Calculated properties

Task: estimate the PBEsol result for trigonal Ag1 S6 V3 (P31m) (remark: the magnetic order is undecided).
Answer: magnetic moment per atom 0.0 Bohr magnetons per atom

Q: What does r2SCAN give for hexagonal Na2 Pb4 Pd3 (P6/mmm)?
A: The E$_{form}$ is -0.2 eV atom⁻¹.

Q: What does AFQMC on cohesion (against r2SCAN+rVV10) give for tetragonal Cd1 Ge1 Te4 Tl2 (I-42m)?
A: The ΔE$_{coh}$ (AFQMC − DFT) is -0.10 eV atom⁻¹.

Task: estimate the r2SCAN+U result for monoclinic Ca1 La1 O6 V2 (P2$_{1}$).
Answer: max. atomic moment 1.40 μ_B, volume magnetization μ$_{0M}$ 0.00 T and energy change from FM to the most stable non-FM ordering -1 meV per magnetic atom